Calculations on the Ag2MgSSe3Si(001) surface (Cm) with r2SCAN (remark: may be polar) yield a surface formation energy of 1.02 J/m^2.

With r2SCAN, we obtain for the CN2Pt2Ti4(0001) surface (P-3m1) a surface formation energy of 1.18 J/m^2.

Calculations on the (010) surface of calcium magnesium fluoride Ca3Mg5F16 (P2/c) with r2SCAN+rVV10 yield a surface formation energy of 0.96 J/m^2.

With r2SCAN, we obtain for the MgO6SrTaY(1-10) surface (P-1) a surface formation energy of 1.40 J/m^2.